Calculated properties

Crystal	Symmetry	Case	Functional	Remark	Result
4H-SiC	-	Cr-on-Si substitution, 4H polytype, charge +1, spin 1/2, on the hexagonal site of Si, about C1 symmetry, nucleus: Si with 4 C at 1.88 to 1.91 Å, 3.1 Å from the atom with the most spin, mean of 3 alike	PBEsol on HSE06 geometries	-	net unpaired spin inside the atomic Voronoi polyhedron 0.005 electrons
Si	-	substitutional Sc dopant, charge 0, spin 1/2, about Cs symmetry, nucleus: Si with 4 Si at 2.35 to 2.36 Å, 5.56 Å from the atom with the most spin, mean of 3 alike	HSE	sensitive to the k-mesh	net unpaired spin inside the atomic Voronoi polyhedron 0.023 electrons; s-orbital spin population in the atom's PAW sphere 0.002 electrons; p-projected spin magnetization within the atom's PAW sphere 0.009 electrons
quartz (SiO2)	P3221	P–N defect pair (P_{Si}–N_{O}), charge +1, spin 1/2, about C1 symmetry, nucleus: P with 3 O at 1.53 Å and 1 N at 1.62 Å, part of the defect, 1.62 Å from the atom with the most spin	HSE	-	net unpaired spin inside the atomic Voronoi polyhedron 0.009 electrons; s-orbital spin population in the atom's PAW sphere -0.005 electrons; p-projected spin magnetization within the atom's PAW sphere -0.011 electrons; atomic d spin population ρd (PAW sphere) 0.012 electrons
monoclinic HfO2	P21/c	Cr-on-Hf substitution, charge +1, spin 1/2, about C1 symmetry, nucleus: Hf with 7 O at 2.05 to 2.28 Å, 3.32 Å from the atom with the most spin	HSE	-	net unpaired spin inside the atomic Voronoi polyhedron 0.003 electrons; atomic d spin population ρd (PAW sphere) 0.002 electrons
β-Si3N4	P63/m	Mg-on-Si substitution, charge 0, spin 1, about Cs symmetry, nucleus: Si with 4 N at 1.72 to 1.73 Å, 4.12 Å from the atom with the most spin, mean of 3 alike	PBEsol on HSE06 geometries	-	net unpaired spin inside the atomic Voronoi polyhedron 0.003 electrons